Simulation summary

DFT-PBE run on ordered Hg₀.₅Mg₀.₅S in Cm finished: formation energy = -0.79 eV/atom
DFT-PBEsol run on Ni₄Re in I4/m finished: formation energy = -0.08 eV/atom
optB88-vdW run on TaWCo6 in P-6m2, +2.4% uniaxial strain along [11-20] finished: density of states within about 0.2 eV of the Fermi level = 1.028 states/eV per atom, energy relative to the unstrained cell = 6.629 meV/atom, uniaxial stress, positive in tension = 7.326 GPa
SCAN run on AgLiO in P63/mmc, on the lattice of NaLiO (remark: doubtful) finished: density of states within about 0.2 eV of the Fermi level = 0.084 states/eV per atom